First-principles data

CoI₃ [No. 12], nanosheet, 3L / r²SCAN+rVV10 (remark: doubtful) / direction-averaged hole mass mh (harmonic mean): 0.815 m₀
NiPd₃Au₂Zn₂ [No. 69] / PBEsol / cell volume per atom: 14 Å³ per atom
RuRh₄Al₅ [No. 123], Ag-on-Ru substitution (AgRu), 1/4 substitution / HSE03 / DOS near EF (about ±0.4 eV): 0.181 states/eV per atom
Fr₄RbBr₅ [No. 71], (010) surface plane, film 14.5 angstroms in thickness / r2SCAN / specific surface energy: 0.1 J/m^2
Na₉Li₆Mg [No. 221], well-separated dopants / r2SCAN / DOS near EF (about ±0.4 eV): 0.485 states/eV per atom
FeIr₃ [No. 221], Mn-on-Fe substitution (MnFe), 1/8 substitution / r²SCAN+rVV10 / DOS near EF (about ±0.4 eV): 0.893 states/eV per atom / spin polarization near the Fermi level: 29.56 % / total spin moment ms of the cell: 28.04 μ_B / highest spin moment of any atom: 3.420 μ_B
Hf₂RuRh [No. 225], (110) surface plane, film 6.8 angstroms in thickness / PBEsol / specific surface energy: 2.0 J/m^2
ordered In₀.₇₅Ga₀.₂₅Te₀.₁₂₅Se₀.₈₇₅, nanosheet / r2SCAN (remark: doubtful) / ionisation energy: 6.0 eV
L12 TaIr₃ [No. 221], Sc-on-Ta substitution (ScTa), 1/8 substitution / PET-OMat-S (machine-learned potential) / ΔE_sub: -0.2 eV
ZnGa4Al5 [P2/m] / r2SCAN / theoretical band gap: 0.0 eV
akimotoite (magnesium metasilicate) [No. 148], Ir-on-Si substitution (IrSi), 1/14 substitution / BLYP / total spin moment ms of the cell: 1 μ_B / highest spin moment of any atom: 0.603 μ_B
Nb2CrPt9 [P4/mmm], neutral Cr-on-Pt antisite (site 2 of 4), 24-atom cell, from the pure elements / PBEsol / defect formation enthalpy ΔHf: 0.9 eV